Calculated properties

r2SCAN+rVV10 run on HoAgS2 (space group R-3m, no. 166) finished: ΔHf = -1.55 eV/atom
r²SCAN run on TlBaAsO4 (space group Pnma, no. 62) finished: ΔHf = -2.01 eV/atom
r2SCAN+rVV10 run on ZnGa4Sb4Te (space group P1, no. 1) finished: ΔHf = -0.23 eV/atom
rev-vdW-DF2 run on MgHfSb2F12 (space group P3) finished: ΔHf = -3.06 eV/atom
r²SCAN run on La2PdThO6 (space group P4/mmm) finished: ΔHf = -3.23 eV/atom
r²SCAN run on Sc3SnN (space group Pm-3m) finished: ΔHf = -1.29 eV/atom
r²SCAN run on Zn3As2S6 (space group I-43m, no. 217) finished: ΔHf = -0.58 eV/atom
r2SCAN+rVV10 run on SrPo (space group Fm-3m) finished: ΔHf = -1.76 eV/atom
r²SCAN run on CsPbSb (space group P3m1, no. 156) finished: ΔHf = -0.45 eV/atom
r²SCAN run on Be2GeO4 (space group Pnnm, no. 58) finished: ΔHf = -2.39 eV/atom
r2SCAN+U run on NiGe2SiO7 (space group P1, no. 1) finished: ΔHf = -2.08 eV/atom
r2SCAN+U run on Cs4KNiO4 (space group Pbca) finished: ΔHf = -1.24 eV/atom
r²SCAN run on Ni3N (trinickel nitride) (space group P6_322, no. 182) finished: ΔHf = 0.03 eV/atom
r2SCANh run on Tl2CdTe2 (space group Ibam, no. 72) finished: ΔHf = -0.44 eV/atom
HSE06 run on Ti4TeO11 (space group P-1) finished: ΔHf = -2.60 eV/atom
PBEsol run on CaSc3V2Mo2C8 (space group P3m1) finished: ΔHf = -0.40 eV/atom
B3LYP run on Ga2Ti8GeO21 (space group Imm2, no. 44) finished: ΔHf = -2.94 eV/atom
r²SCAN run on TaCuSi (space group Pnma) finished: ΔHf = -0.42 eV/atom
r2SCAN+rVV10 run on V7SbO20 (space group P1, no. 1) finished: ΔHf = -2.36 eV/atom
r2SCAN+U run on LuAlMoO6 (space group Pna21) finished: ΔHf = -2.94 eV/atom
r²SCAN run on Ti3WIr4 (space group I4/mmm) finished: ΔHf = -0.70 eV/atom
r²SCAN run on SnGeTe2 (space group R3m, no. 160) finished: ΔHf = -0.16 eV/atom
r²SCAN run on Sc3O4 (space group I4/mmm, no. 139) finished: ΔHf = -3.52 eV/atom
PBEsol run on BeAl2Se4 (space group Fd-3m) finished: ΔHf = -0.81 eV/atom